Calculated properties

reaction Ir(MeCp)(chd)(g) + 6 N2H4(g) → Ir(s) + 12 HCN(g) + 27/2 H2(g), chd: 1,3-cyclohexadiene; rev-vdW-DF2 (remark: this method missed its lab check, putting depositions too far uphill); electronic reaction energy: 13.57 eV; reaction free energy with each gas at 1 bar (200 °C): -2.69 eV; reaction free energy with each gas at 1 bar (300 °C): -5.30 eV; reaction free energy with each gas at 1 bar (400 °C): -7.96 eV
Mo(PF3)6(g) + 6 N2O(g) → Mo(s) + 6 POF3(g) + 6 N2(g); rev-vdW-DF2 (remark: this method missed its lab check, putting depositions too far uphill); electronic reaction energy: -15.22 eV; reaction free energy with each gas at 1 bar (200 °C): -19.10 eV; reaction free energy with each gas at 1 bar (300 °C): -19.83 eV; reaction free energy with each gas at 1 bar (400 °C): -20.55 eV
reaction Ru(CH2CHCHCH2)(CO)3(g) + 4 (CH3)2NNH2(g) → Ru(s) + 4 CH3NCH2(g) + 4 HCN(g) + 3 CO(g) + 7 H2(g); optB88-vdW//rev-vdW-DF2 (remark: this method missed its lab check, putting depositions too far uphill); electronic reaction energy: 9.05 eV; reaction free energy with each gas at 1 bar (200 °C): -2.02 eV; reaction free energy with each gas at 1 bar (300 °C): -3.88 eV; reaction free energy with each gas at 1 bar (400 °C): -5.76 eV
reaction MoH2Cp2(g) + 2 SiH4(g) → MoSi2(s) + 2 CpH(g) + 4 H2(g); r²SCAN+rVV10//rev-vdW-DF2 (remark: this method missed its lab check, putting depositions too far uphill); electronic reaction energy: -1.49 eV; reaction free energy with each gas at 1 bar (200 °C): -3.28 eV; reaction free energy with each gas at 1 bar (300 °C): -3.64 eV; reaction free energy with each gas at 1 bar (400 °C): -4.01 eV
reaction RhCl(CO)2(g) → Rh(s) + 1/2 Cl2(g) + 2 CO(g); r²SCAN+rVV10//rev-vdW-DF2 (remark: this method missed its lab check, putting depositions too far uphill); electronic reaction energy: 1.46 eV; reaction free energy with each gas at 1 bar (200 °C): 0.52 eV; reaction free energy with each gas at 1 bar (300 °C): 0.35 eV; reaction free energy with each gas at 1 bar (400 °C): 0.18 eV
reaction Ti(N(CH3)2)4(g) + 2 SiH3CH3(g) → TiSi2(s) + 4 CH3NCH2(g) + 4 H2(g) + 2 CH4(g); RPBE//rev-vdW-DF2 (remark: this method missed its lab check, putting depositions too far uphill); electronic reaction energy: 3.33 eV; reaction free energy with each gas at 1 bar (200 °C): -1.56 eV; reaction free energy with each gas at 1 bar (300 °C): -2.45 eV; reaction free energy with each gas at 1 bar (400 °C): -3.34 eV
reaction 2 Ru(Me-amd)2(CO)2(g) + 3 SiH2I2(g) → Ru2Si3(s) + 4 CH3NCCH2(g) + 4 HCN(g) + 4 CO(g) + 9 H2(g) + 3 I2(g), Me-amd: N,N'-dimethylacetamidinate; r²SCAN+rVV10//rev-vdW-DF2 (remark: this method missed its lab check, putting depositions too far uphill); electronic reaction energy: 20.38 eV; reaction free energy with each gas at 1 bar (200 °C): 5.64 eV; reaction free energy with each gas at 1 bar (300 °C): 3.05 eV; reaction free energy with each gas at 1 bar (400 °C): 0.46 eV
reaction 1/2 [Cu(iPr-amd)]2(g) + 3/2 [AlI3]2(g) + 11/2 H2(g) → CuAl2(s) + AlH2(iPr-amd)(g) + 9 HI(g), iPr-amd: N,N'-diisopropylacetamidinate; r²SCAN+rVV10//rev-vdW-DF2 (remark: this method missed its lab check, putting depositions too far uphill); electronic reaction energy: 8.49 eV; reaction free energy with each gas at 1 bar (200 °C): 6.05 eV; reaction free energy with each gas at 1 bar (300 °C): 5.61 eV; reaction free energy with each gas at 1 bar (400 °C): 5.18 eV
the reaction 5 Ni(CH2CHCH2)2(g) + 3/2 [AlCl3]2(g) → Ni5Al3(s) + 11/2 C2H4(g) + 19/2 C2H2(g) + 9 HCl(g); r²SCAN+rVV10//rev-vdW-DF2 (remark: this method missed its lab check, putting depositions too far uphill); electronic reaction energy: 27.80 eV; reaction free energy with each gas at 1 bar (200 °C): 13.62 eV; reaction free energy with each gas at 1 bar (300 °C): 11.02 eV; reaction free energy with each gas at 1 bar (400 °C): 8.43 eV
reaction WF6(g) + 3/2 SiH2I2(g) → W(s) + 3/2 SiF4(g) + 3 HI(g); rev-vdW-DF2 (remark: this method missed its lab check, putting depositions too far uphill); electronic reaction energy: -2.97 eV; reaction free energy with each gas at 1 bar (200 °C): -4.19 eV; reaction free energy with each gas at 1 bar (300 °C): -4.42 eV; reaction free energy with each gas at 1 bar (400 °C): -4.65 eV
reaction 1/2 [NiCl2]2(g) + 3 SiH4(g) → NiSi2(s) + SiCl2(g) + 6 H2(g); optB88-vdW//rev-vdW-DF2 (remark: this method missed its lab check, putting depositions too far uphill); electronic reaction energy: -2.11 eV; reaction free energy with each gas at 1 bar (200 °C): -4.01 eV; reaction free energy with each gas at 1 bar (300 °C): -4.35 eV; reaction free energy with each gas at 1 bar (400 °C): -4.72 eV
the reaction RhH(PF3)4(g) + 2 Al(CH3)2Cl(g) → RhAl(s) + Al(CH3)Cl2(g) + 4 PF3(g) + 2 CH3(g) + CH4(g); rev-vdW-DF2 (remark: this method missed its lab check, putting depositions too far uphill); electronic reaction energy: 2.85 eV; reaction free energy with each gas at 1 bar (200 °C): -0.81 eV; reaction free energy with each gas at 1 bar (300 °C): -1.49 eV; reaction free energy with each gas at 1 bar (400 °C): -2.16 eV
the reaction 2 CoH(PF3)4(g) + 9 Al(N(CH3)2)3(g) → Co2Al9(s) + 8 PF3(g) + 27 CH3NCH2(g) + 29/2 H2(g); optB88-vdW//rev-vdW-DF2 (remark: this method missed its lab check, putting depositions too far uphill); electronic reaction energy: 40.87 eV; reaction free energy with each gas at 1 bar (200 °C): 7.72 eV; reaction free energy with each gas at 1 bar (300 °C): 1.92 eV; reaction free energy with each gas at 1 bar (400 °C): -3.89 eV
reaction CoCp2(g) + AlH(CH3)2(g) → CoAl(s) + 4 CH3CCH(g) + 1/2 H2(g); r²SCAN+rVV10//rev-vdW-DF2 (remark: this method missed its lab check, putting depositions too far uphill); electronic reaction energy: 4.39 eV; reaction free energy with each gas at 1 bar (200 °C): 2.38 eV; reaction free energy with each gas at 1 bar (300 °C): 1.99 eV; reaction free energy with each gas at 1 bar (400 °C): 1.60 eV
deposition of TaSi2(s) from TaF5(g) and 13/4 SiH4(g), releasing 5/4 SiF4(g) and 13/2 H2(g); optB88-vdW//rev-vdW-DF2 (remark: this method missed its lab check, putting depositions too far uphill); electronic reaction energy: -2.35 eV; reaction free energy with each gas at 1 bar (200 °C): -4.01 eV; reaction free energy with each gas at 1 bar (300 °C): -4.32 eV; reaction free energy with each gas at 1 bar (400 °C): -4.64 eV